Computed values

We ran LAK on C14 Fe$_2$Sc (P6$_3$/mmc) and found that its spin magnetic moment of Sc is 0.83 Bohr magnetons and its spin magnetic moment of Fe is 2.87 Bohr magnetons.
When Sc2Al (P63/mmc) is calculated with rev-vdW-DF2, the spin magnetic moment of Sc is 0.00 Bohr magnetons.
When C15 Ni$_2$Sc is calculated with PBE0, the spin magnetic moment of Sc is 0.00 Bohr magnetons and the spin magnetic moment of Ni is 0.00 Bohr magnetons.